Compound  Space group  Case  Method  Remark  ²⁷Al isotropic hyperfine coupling constant [MHz]  b(²⁷Al) = (A_∥ − A_iso)/2 [MHz]
wurtzite AlN  P63mc  Ag on Al's site, charge +1, spin 3/2, about C3v symmetry, nucleus: Al with 4 N at 1.87 to 1.90 Å, 3.13 Å from the atom with the most spin, mean of 3 alike  DD-PBE0 on HSE06 geometries  the isotropic part lacks core polarization  -4.73  0.43
α-alumina  #167  substitutional Tc impurity at the Al site (TcAl), charge +2, spin 1, about C1 symmetry, nucleus: Al with 6 O at 1.79 to 2.12 Å, 2.88 Å from the atom with the most spin  DD-PBE0 on HSE06 geometries  the isotropic part lacks core polarization  6.42  1.01